First-principles data

Task: estimate the r²SCAN+rVV10 result for the reaction N-H* + GeH4 → N-GeH3* + H2 (first ligand exchange) on β-phase Si3N4(0001) at coverages of 6.0 NH2 nm⁻² and 6.0 NH nm⁻² (1.50 nm² cell).
Answer: final-state Ge–N bond length (new bond) 1.83 angstrom